Simulation summary

When HfTiO4 (P-1) is calculated with r2SCAN, averaged at 300 K, the average hole effective mass is 2.34 m₀.